Task: estimate the MACE-MPA-0 (machine-learned potential) result for NaTlS [P3m1].
Answer: formation energy -0.66 eV/atom